r2SCAN + spin-orbit coupling run on OsAl2 (I4/mmm) finished: energy separation of the spin-split valence bands = 0.00 meV, VB spin-splitting coefficient α = 0.00 eV Å, spin-orbit-induced spin splitting in the conduction band = 0.00 meV, conduction-band spin-splitting coefficient α = 0.00 eV Å
r2SCAN + spin-orbit coupling run on Ca2(AsO4)Cl (Pbcm, #57) finished: energy separation of the spin-split valence bands = 0.00 meV, VB spin-splitting coefficient α = 0.00 eV Å, spin-orbit-induced spin splitting in the conduction band = 0.00 meV, conduction-band spin-splitting coefficient α = 0.00 eV Å